Q: What does r²SCAN give for an extra Mn atom in organosilicate glass (SiCOH) with two methyl groups to three Si (charge +2, Fermi level at mid-gap, mean over cells' lowest sites) (remark: not checked against measurements; the glass is a bond-switching model)?
A: The solution energy relative to bulk Mn is 2.57 eV and the dissolution energy with respect to a free Mn atom is -0.65 eV.

Task: estimate the HISS result for O-vacancy defect near the interface between HfSiO₄ and Si(001) (2.9 Å from the lower Si(001) interface (interface 2) into the amorphous HfSiO₄, bonded to 3 Hf atoms) (remark: one site in one model; shallow levels aren't counted; includes a wider rearrangement of the stack; a lower structure may be missing).
Answer: stable charge state at the Si VBM 2 e and equilibrium charge state at E_F = E_C in Si 0.00 e

Q: What does binary-encounter-Bethe (BEB) theory on G0W0 levels//ωB97X-D3(BJ) give for gaseous NbF5(OMe2) (name: (dimethyl ether)pentafluoroniobium) (remark: not checked against measurements)?
A: The electron-impact ionisation rate coefficient for Maxwellian electrons at kT = 2 eV is 7.1e-17 m³/s, the electron-impact ionisation rate coefficient for Maxwellian electrons at kT = 3 eV is 1e-15 m³/s, the electron-impact ionisation rate coefficient for Maxwellian electrons at kT = 5 eV is 1.1e-14 m³/s and the electron-impact ionisation rate coefficient for Maxwellian electrons at kT = 10 eV is 8e-14 m³/s.

Task: estimate the harmonic transition-state theory on r2SCAN+rVV10//rev-vdW-DF2 result for the decomposition of surface-bound RuOF₄ to surface-bound RuF₄ and O on Ru(0001) with 11.8 coadsorbed H atoms per nm² (periodic surface cell of 1.02 square nanometres) (remark: the same calculation in rev-vdW-DF2 missed its lab check on clean surfaces' barriers; may be too fast, as any rise to the separated fragments isn't counted).
Answer: lg(k_fwd/s⁻¹) at 200 °C 10.0, lg(k_fwd/s⁻¹) at 300 °C 10.6, lg(k_fwd/s⁻¹) at 400 °C 11.0 and log10 of the reactive sticking probability at 300 °C, assuming no blocking by the layer 0.0

Task: estimate the HSE06 result for Ga vacancy near the pseudomorphic Al₀.₂₅Ga₀.₇₅N/GaN(0001) interface (GaN side of interface 2, the N-face (0001̄) of GaN facing Al₀.₂₅Ga₀.₇₅N, 1.6 Å in, 4 N neighbours) (remark: one site in one model).
Answer: net spin moment, q = 0 3 Bohr magnetons, shortest N-N distance across the vacancy in charge state 0 3.48 angstrom and highest Hirshfeld atomic spin density, on N, q = 0 0.63 Bohr magnetons

Q: What does r2SCAN+rVV10//rev-vdW-DF2 give for HCO adsorbed on Rh(211) with a precoverage of 2.8 CH₂CHCH₂ nm⁻² (periodic surface cell of 1.07 square nanometres) (remark: the same calculation in rev-vdW-DF2 missed its lab check on clean surfaces; an adsorbed state may be short-lived; the slab's lower magnetic state isn't used)?
A: The ΔE_f (vs. CH₄(g), H₂O(g), H₂(g)) is 1.28 eV and the ΔE_ads relative to the clean surface (positive = weaker adsorption) is 0.32 eV.

Task: estimate the r2SCAN+rVV10 result for the band of the skeletal bend at CH bonded to two C and Hf (mixed with the skeletal bend at C bonded to three C and Hf; Hf-C stretch of CH bonded to two C and Hf; the 3rd highest in wavenumber of 3 such; one mode per cell) at the reacting site after the step O-H* + Hf(MeCp)2Me(OMe) → O-Hf(MeCp)Me(OMe)* + MeCpH on (101) surface of α-cristobalite SiO₂ with 4.9 Q³ silanols/nm² (slab model with a cell area of 1.6 nm²) (remark: not checked against measurements; the product may have lower forms).
Answer: infrared intensity per cell for polarization perpendicular to the surface 4.2 km/mol

Task: estimate the HSE06 result for an As dangling bond (backed by two Ga) with added SH near the interface of Al2O3 on As-terminated GaAs(001) (0.7 Å into the GaAs from interface 1, the upper As-terminated (001) face of GaAs against Al2O3) (remark: one site in one model; the site was built around H, so may be tight; a lower structure may be missing; not checked against measurements).
Answer: binding energy of SH at the defect relative to a free SH radical (positive if bound), same charge +1 before and after 0.79 eV

Task: estimate the r2SCAN+rVV10 result for partially Cl-substituted Ge(100)-(2×1) with one OH and one H per dimer and all OH on the same side of the row, 2.3 OH nm⁻² exchanged for Cl (in-plane supercell area: 1.28 nm2).
Answer: avg. Bader partial charge prior to modification, surface Ge binding 1 added Cl 0.53 e, post-modification mean Bader charge of surface Ge bound to 1 added Cl 0.47 e, mean Ge–Ge back-bond length before modification, for back bonds that stay intact, surface Ge bonded to 1 of the added Cl 2.469 angstrom and d_bb(Ge–Ge), mean over intact back bonds, after modification, surface Ge bonded to 1 added Cl 2.470 angstrom

Q: What does rev-vdW-DF2 give for an ordered monolayer of the phosphonic acid C7H9O3P (R-PO(OH)2 → RPO3H* + ½ H2, R = benzyl) on clean iridium (111) surface (coverage 5.24 molecules nm⁻², 2 per surface cell)?
A: The number of adsorbate–surface bonds averaged over the molecules is 2 per molecule and the avg. bond length, adsorbate O to substrate Ir is 2.15 angstrom.

Q: What does HSE06 on r2SCAN geometries give for a Ga atom (bonded to 5 O at 1.86 to 2.06 Å) in a-GaZnO (Ga:Zn = 5:1) (no defects, quench #5) (remark: such values missed their lab check; a learned potential made the glass)?
A: The C_Q(⁷¹Ga) is -8.4 MHz.

Task: estimate the RPBE//rev-vdW-DF2 result for the reaction OH* → H* + O* on Al/Rh-terminated RhAl(110) precovered with 5.9 Al(CH3) per nm² (periodic surface cell of 1.01 square nanometres) (remark: the layer rearranges into a higher form than its reference, and a lower one may exist; only an estimate, as no saddle converged).
Answer: ΔΔE_TS (covered − clean, each vs. gas phase) 1.12 eV